[r2SCAN+U] Na4Fe(As3O9)2·4H2O (P-1) (remark: the magnetic order is undecided): largest atomic moment = 3.47 μB, magnetisation = 0.10 T, lead of parallel spins over the best other order = 0.0 meV per magnetic atom
[DFT (r2SCAN)] orthorhombic iron iridium oxide FeIrO4 (Cmmm): largest atomic moment = 3.72 μB, magnetisation = 0.58 T, lead of parallel spins over the best other order = 5 meV per magnetic atom
[DFT (r2SCAN)] MgCr2Se4 (Fd-3m): largest atomic moment = 2.94 μB, magnetisation = 0.46 T, lead of parallel spins over the best other order = 14 meV per magnetic atom
[r2SCAN+U] iron cordierite Fe2Al4Si5O18 (remark: the magnetic order is undecided): largest atomic moment = 3.52 μB, magnetisation = 0.00 T, lead of parallel spins over the best other order = -1 meV per magnetic atom
[r2SCAN+rVV10] tetragonal intermetallic Ti2VMo2 (I4/mmm) (remark: the magnetic order is undecided): largest atomic moment = 0.44 μB, magnetisation = 0.00 T, size of the spin polarisation at Fermi level = 0.00 %, lead of parallel spins over the best other order = -1 meV per magnetic atom
[DFT (r2SCAN)] monoclinic iron(III) tantalate (FeTaO4) (P2/c): largest atomic moment = 3.92 μB, magnetisation = 0.00 T, lead of parallel spins over the best other order = -25 meV per magnetic atom; vs experiment: FeTaO4 (P42/mnm): ordered moment 2.96 μB (for Fe, 77 K)
[DFT (r2SCAN)] Ti3AlH3 (Pm-3n) (remark: the magnetic order is undecided): largest atomic moment = 0.21 μB, magnetisation = 0.21 T, size of the spin polarisation at Fermi level = 7 %, lead of parallel spins over the best other order = 3 meV per magnetic atom
[DFT (r2SCAN)] cubic cobalt oxide Co5O8 (F-43m): largest atomic moment = 2.64 μB, magnetisation = 0.46 T, size of the spin polarisation at Fermi level = 100 %, lead of parallel spins over the best other order = 54 meV per magnetic atom